Computed values

When triclinic BC₁₈O₂F₁₅ in P1̄ is calculated with hybrid DFT (HSE06), the calculated bandgap energy is 4.81 eV.

When the (120) surface of Co4Ni in I4/m is calculated with DFT (r2SCAN), the surface energy per unit area is 2.60 J m-2.

When a (110)-oriented surface of K2NiF4-type Ca₂SiO₄ is calculated with DFT (r2SCAN), the surface energy per unit area is 1.18 J m-2.

We ran hybrid DFT (HSE06) on rhombohedral ordered Mg₀.₈Zn₀.₂Se in R3m and found that its calculated min. direct gap is 3.05 eV.

When orthorhombic SrPr₂O₄ in Pnma is calculated with hybrid DFT (HSE06) (remark: 4f levels left out), the calculated bandgap energy is 4.66 eV.

We ran DFT (r2SCAN) on tetragonal WRh₂Zn in P4/mmm and found that its shear modulus G is 120 GPa and its modulus of elasticity in tension is 309 GPa.

When HgGa2Se2 in R-3m is calculated with DD-RSH-CAM with spin-orbit coupling, the calculated difference between the lowest direct and fundamental band gaps (E_dir − Eg) in DD-RSH-CAM is 0.12 eV.

When the (20-1) surface of AgHg2InS4 in Cm is calculated with r²SCAN+rVV10, the surface energy per unit area is 0.37 J m-2.

When monoclinic TaNi₅ in C2/m is calculated with r²SCAN+rVV10, the atomic volume is 11.4 A^3/atom.

When orthorhombic Sr₂Ga₂O₅ in Pbca is calculated with r²SCAN+rVV10, the ΔEf is -2.65 eV atom⁻¹.

We ran DFT (r2SCAN) on ScRuP in P-62m and found that its ΔEf is -1.29 eV atom⁻¹.

When cubic Pd₃₂B in Pm3̄m (ISPIN = 1) is calculated with DFT (r2SCAN), the ρ_calc is 11.67 g/cm^3, the cohesive energy Ec is 4.19 eV atom⁻¹ and the electronic DOS g(EF) is 1.943 per eV per atom.

When RbZnScS3 in Cmcm is calculated with hybrid DFT (HSE06), the calculated min. direct gap is 3.25 eV.

When cubic Mg₈Au₆Al in Pm3̄m is calculated with DFT (r2SCAN), the bulk elastic modulus is 82 GPa.

We ran a fit to the RPA's screening (on r²SCAN's bands) on cubic RhAsTe in P2₁3 and found that its reciprocal screening length is 1.36 Å⁻¹.

When Bi3GaNb12O36 in Cm is calculated with r²SCANh, the atomic volume is 12.8 A^3/atom.

When Nᵢ in rhombohedral CdGa₄Sb₄S in R3m is calculated with the study of a defect (r²SCAN+rVV10, against HSE06's band edges), the energy of formation of the defect with the Fermi energy at the gap centre, in the growth limit that favours it is 3.20 eV and the energy to form the interstitial from its elemental reservoir at a mid-gap Fermi level is 2.17 eV.

When tetragonal Sc₅Bi₄Te in I4/m is calculated with DFT (PBEsol) (remark: 100% if the elements aren't told apart), the proportion of the equilibrium particle surface occupied by the dominant facet type is 67 %.

When InPaO4 in I41/amd is calculated with r²SCAN+rVV10, the ΔEf is -3.02 eV atom⁻¹.

We ran r²SCAN+rVV10 on orthorhombic SrTeO₄ in Pbcn and found that its ΔEf is -2.02 eV atom⁻¹.

We ran DFT (r2SCAN) on the (20-3) surface of Gd8GaAl7O24 in P-1 and found that its surface energy per unit area is 1.55 J m-2.

When monoclinic CuNb₃O₈ in P2₁/c is calculated with DFT (PBEsol), the calculated bandgap energy is 0.78 eV. In the lab, CuNb3O8 (P21/c) shows a band gap of 1.3 eV (300 K).

When monoclinic PbSi₂₃Se₄₈ in C2 (gap: HSE06, wavelength: 589, thickness: 500) is calculated with DFT (r2SCAN), the calculated Kane energy parameter of the lowest vertical band-to-band transition is 0.00 eV.

We ran the study of a defect (r²SCAN, against HSE06's band edges) on Hᵢ in tetragonal CuZn₂AlSe₄ in I4̄2m and found that its energy of formation of the defect with the Fermi energy at the gap centre, in the growth limit that favours it is 1.98 eV.

We ran r²SCAN+rVV10 on rhombohedral ordered HgTe₀.₅S₀.₅ in R3m and found that its bulk elastic modulus is 47 GPa.

When a (213)-oriented surface of tetragonal Ti₂AuAl in I4/mmm is calculated with DFT (r2SCAN), the workfunction is 4.00 eV.

When ScTaB3 in Cmcm is calculated with DFT (r2SCAN), the ΔEf is -0.89 eV atom⁻¹.

We ran r²SCAN with the RPA's correction on V_N[0] in rhombohedral YZrN₂ in R3̄m and found that its RPA-corrected vacancy formation energy of the most electronegative element is 4.08 eV.

When a (001)-oriented surface of tetragonal Ba₃V₂O₇ in I4/mmm is calculated with DFT (r2SCAN), the workfunction is 1.24 eV.

We ran r²SCAN+rVV10 on a (001)-oriented surface of tetragonal NaGa₂PSe₂ in I4̄m2 (remark: may be polar) and found that its surface energy per unit area is 1.03 J m-2.

We ran PET-MAD, on structures that it relaxed and DFT didn't on a (100)-oriented surface of monoclinic TmIrO₄ in P2₁/c (remark: on (100), O next to Tm, H to O) and found that its H₂O dissociation barrier starting from the gas-phase molecule, with energies and relaxed structures from a machine-learned interatomic potential is 0.03 eV, its ΔE‡(H₂O* dissociation, MLIP//MLIP) is 1.03 eV, its transition-state energy ETS for dissociative adsorption of H₂O (ML force field for both relaxation and energies) is 0.03 eV and its dissociative adsorption energy of H₂O with fragments on neighboring sites, relaxed and evaluated with a machine-learned potential is 0.02 eV.

When rhombohedral BiScTe₃ in R3m (start: r²SCAN) is calculated with GW (G0W0 from r²SCAN), the calculated bandgap energy is 1.48 eV.